Simulation summary

Task: estimate the r²SCAN+rVV10 result for a free-standing (100) film of 6 cation layers cut from monoclinic (P21/c) Hf0.5Zr0.5O2 (Hf and Zr in alternate planes, with 1 × (3 O replaced by 2 N) on each face per 27 Å² cell) (remark: not checked against measurements).
Answer: polar displacement of the cations relative to the anions in the film's middle (in-plane magnitude) 0.020 Å and polar displacement of the cations relative to the anions in the film's middle (out-of-plane magnitude) 0.000 Å